First-principles data

formula & space group & theory & volume [Å³/atom] \\
\hline
ordered LiBa$_{0.5}$Ca$_{0.5}$P & P$\bar{3}$m1 & r²SCAN+SOC & 22.1 \\